First-principles data

According to r²SCAN, WY2Ba3O9 in #71 has an avg. Bader vol. (Ba) of 23.7 Å³, an avg. Bader vol. (Y) of 11.8 Å³, an avg. Bader vol. (W) of 8.6 Å³ and an avg. Bader vol. (O) of 14.4 Å³.

According to r²SCAN, La3CmO4Cl4 in #25 has an avg. Bader vol. (La) of 18.9 Å³, an average Bader volume of Cm of 18.1 Å³, an avg. Bader vol. (O) of 12.6 Å³ and an avg. Bader vol. (Cl) of 26.4 Å³.

According to r2SCAN+U, RbTl2VF6 in P21/c has an avg. Bader vol. (Rb) of 25.3 Å³, an avg. Bader vol. (Tl) of 31.0 Å³, an avg. Bader vol. (V) of 7.8 Å³ and an avg. Bader vol. (F) of 15.4 Å³.

At the r²SCAN level, Mg6Sc2Y in #191 shows an avg. Bader vol. (Y) of 26.7 Å³, an avg. Bader vol. (Sc) of 23.6 Å³ and an avg. Bader vol. (Mg) of 18.2 Å³.

At the r²SCAN level, Ru3YSi7 in #167 shows an avg. Bader vol. (Y) of 13.8 Å³, an avg. Bader vol. (Ru) of 18.7 Å³ and an avg. Bader vol. (Si) of 13.7 Å³.

According to r2SCAN+rVV10, Bi3Ca4 in #220 has an avg. Bader vol. (Ca) of 15.8 Å³ and an avg. Bader vol. (Bi) of 52.5 Å³.

According to r²SCAN, PdNi2Sc4 in #166 has an avg. Bader vol. (Sc) of 12.4 Å³, an avg. Bader vol. (Ni) of 26.5 Å³ and an avg. Bader vol. (Pd) of 23.9 Å³.

At the r²SCAN level, Co4MnVSi2 in #166 shows an avg. Bader vol. (V) of 8.9 Å³, an avg. Bader vol. (Mn) of 9.6 Å³, an avg. Bader vol. (Co) of 11.4 Å³ and an avg. Bader vol. (Si) of 12.2 Å³.

At the r²SCAN level, SnGaGe2 in #122 shows an avg. Bader vol. (Ga) of 20.4 Å³, an avg. Bader vol. (Sn) of 28.9 Å³ and an avg. Bader vol. (Ge) of 27.0 Å³.

At the r2SCAN+rVV10 level, IrLa3As in #63 shows an avg. Bader vol. (La) of 25.8 Å³, an avg. Bader vol. (Ir) of 33.6 Å³ and an avg. Bader vol. (As) of 34.9 Å³.

At the r²SCAN level, ZrHf3O8 in #2 shows an avg. Bader vol. (Hf) of 9.8 Å³, an avg. Bader vol. (Zr) of 9.9 Å³ and an avg. Bader vol. (O) of 12.5 Å³.

According to r²SCAN, W4TaHf in #216 has an avg. Bader vol. (Hf) of 13.7 Å³, an avg. Bader vol. (Ta) of 16.5 Å³ and an avg. Bader vol. (W) of 19.0 Å³.

At the r²SCAN level, In3Pd2Mg8 in #65 shows an avg. Bader vol. (Mg) of 8.3 Å³, an avg. Bader vol. (Pd) of 47.2 Å³ and an avg. Bader vol. (In) of 41.8 Å³.

According to r2SCAN+U, VZrO4 in #88 has an avg. Bader vol. (Zr) of 9.7 Å³, an avg. Bader vol. (V) of 7.5 Å³ and an avg. Bader vol. (O) of 11.7 Å³.

At the r2SCAN+rVV10 level, CdIBr2 in #2 shows an avg. Bader vol. (Cd) of 16.9 Å³, an avg. Bader vol. (I) of 48.0 Å³ and an avg. Bader vol. (Br) of 35.2 Å³.

According to r²SCAN, La3Pd8Zn in R3m has an avg. Bader vol. (La) of 20.8 Å³, an avg. Bader vol. (Pd) of 19.1 Å³ and an avg. Bader vol. (Zn) of 17.5 Å³.

According to r²SCAN, K2NiF4-type barium orthoplumbate has an avg. Bader vol. (Ba) of 24.8 Å³, an avg. Bader vol. (Pb) of 13.0 Å³ and an avg. Bader vol. (O) of 15.4 Å³.

According to r²SCAN, Cu5Fe in #38 has an avg. Bader vol. (Fe) of 11.3 Å³ and an avg. Bader vol. (Cu) of 11.7 Å³.

At the r²SCAN level, GaNi4La2Si in #164 shows an avg. Bader vol. (La) of 22.8 Å³, an avg. Bader vol. (Ni) of 15.6 Å³, an avg. Bader vol. (Ga) of 16.8 Å³ and an avg. Bader vol. (Si) of 18.2 Å³.

According to r2SCAN+rVV10, CaBa2Sb2 in #14 has an avg. Bader vol. (Ba) of 33.1 Å³, an avg. Bader vol. (Ca) of 16.1 Å³ and an avg. Bader vol. (Sb) of 62.2 Å³.

According to r²SCAN, ZnMgS2 in #8 has an avg. Bader vol. (Mg) of 6.2 Å³, an avg. Bader vol. (Zn) of 13.4 Å³ and an avg. Bader vol. (S) of 32.4 Å³.

At the r²SCAN level, MgMnAu4 in P4/mmm shows an avg. Bader vol. (Mg) of 5.5 Å³, an avg. Bader vol. (Mn) of 11.1 Å³ and an avg. Bader vol. (Au) of 21.6 Å³.

According to r²SCAN, Al12Cu5La2 in #166 has an avg. Bader vol. (La) of 22.3 Å³, an avg. Bader vol. (Cu) of 17.7 Å³ and an avg. Bader vol. (Al) of 15.2 Å³.

At the r2SCAN+rVV10 level, VK2RbSe4 in #121 shows an avg. Bader vol. (Rb) of 28.2 Å³, an avg. Bader vol. (K) of 22.5 Å³, an avg. Bader vol. (V) of 10.9 Å³ and an avg. Bader vol. (Se) of 41.7 Å³.

According to r²SCAN, IrSr2K3O6 in #12 has an avg. Bader vol. (K) of 19.0 Å³, an avg. Bader vol. (Sr) of 16.8 Å³, an avg. Bader vol. (Ir) of 12.3 Å³ and an avg. Bader vol. (O) of 15.1 Å³.

According to r²SCAN, ZnAu2Y3 in #123 has an avg. Bader vol. (Y) of 16.2 Å³, an avg. Bader vol. (Au) of 30.9 Å³ and an avg. Bader vol. (Zn) of 26.8 Å³.

At the r²SCAN level, Co7Fe2Sc3 in #166 shows an avg. Bader vol. (Sc) of 10.8 Å³, an avg. Bader vol. (Fe) of 13.2 Å³ and an avg. Bader vol. (Co) of 14.7 Å³.

According to r2SCAN+rVV10, CdNa2Rb2P2 in #166 has an avg. Bader vol. (Rb) of 30.8 Å³, an avg. Bader vol. (Na) of 12.8 Å³, an avg. Bader vol. (Cd) of 42.6 Å³ and an avg. Bader vol. (P) of 48.7 Å³.

At the r²SCAN level, V2Te3 in #11 shows an avg. Bader vol. (V) of 12.2 Å³ and an avg. Bader vol. (Te) of 33.7 Å³.

According to r²SCAN, NiCu4Zn15 in P4/mmm has an avg. Bader vol. (Ni) of 13.1 Å³, an avg. Bader vol. (Cu) of 13.2 Å³ and an avg. Bader vol. (Zn) of 12.9 Å³.

At the r²SCAN level, Fe3Co2Ni3 in Immm shows an avg. Bader vol. (Fe) of 10.6 Å³, an avg. Bader vol. (Co) of 11.1 Å³ and an avg. Bader vol. (Ni) of 11.5 Å³.

At the r²SCAN level, Ca2HfSnN4 in P2/m shows an avg. Bader vol. (Ca) of 11.4 Å³, an avg. Bader vol. (Hf) of 10.7 Å³, an avg. Bader vol. (Sn) of 12.1 Å³ and an avg. Bader vol. (N) of 14.8 Å³.